Simulation summary

Calculations on Ce$_{2}$Rh$_{3}$Be (R-3m) with r²SCAN yield a mean Bader basin volume (Ce) of 18.2 Å³, a mean Bader basin volume (Rh) of 20.4 Å³ and a mean Bader basin volume (Be) of 3.7 Å³.
With r²SCAN, we obtain for BaIr$_{2}$Al$_{2}$ (P4/nmm) an interband ε2 (0.5 eV) of 30, an interband ε2 (0.75 eV) of 28, an interband ε2 (1 eV) of 27, an interband ε2 (1.25 eV) of 22, an interband ε2 (1.5 eV) of 25 and an interband ε2 (2 eV) of 21.